DFT results

With GFN1-xTB (tight binding), we obtain for Ga7As6Sb (R3m, rhombohedral) a volume per atom of 24.8 Å³ per atom.